We ran B3LYP-D4/C-PCM with 12 explicit outer waters on [Ni(C$_{5}$H$_{5}$N)(H$_{2}$O)$_{5}$]²⁺(aq) (octahedral, triplet, ligand bound by 1 ring N; ligand, in any protonation state: pyridine) and found that its mean length of the bonds between Ni and the ligand's endocyclic N is 2.076 Å, its Ni–water bond distance (avg.) is 2.119 Å, its number of solute–outer water hydrogen bonds with the solute as donor is 10 and its count of accepted hydrogen bonds from outer-sphere water is 5. We ran B3LYP-D4/C-PCM with 12 explicit outer waters on aqueous-phase [Ni(C$_{7}$H$_{3}$NO$_{4}$)(H$_{2}$O)$_{3}$] (octahedral, triplet, ligand bound by 2 carboxyl O and 1 ring N; ligand, in any protonation state: dipicolinate) and found that its mean length of the bonds between Ni and the ligand's endocyclic N is 1.994 Å, its Ni–O(ligand carboxyl) bond distance (mean) is 2.130 Å, its Ni–water bond distance (avg.) is 2.093 Å, its number of solute–outer water hydrogen bonds with the solute as donor is 6 and its count of accepted hydrogen bonds from outer-sphere water is 5. When [Ni(C$_{10}$H$_{8}$N$_{2}$)(H$_{2}$O)$_{4}$]²⁺(aq) (octahedral, triplet, ligand bound by 2 ring N; ligand, in any protonation state: 2,2′-bipyridine) is calculated with B3LYP-D4/C-PCM with 12 explicit outer waters, the mean length of the bonds between Ni and the ligand's endocyclic N is 2.062 Å, the Ni–water bond distance (avg.) is 2.124 Å, the number of solute–outer water hydrogen bonds with the solute as donor is 7 and the count of accepted hydrogen bonds from outer-sphere water is 3.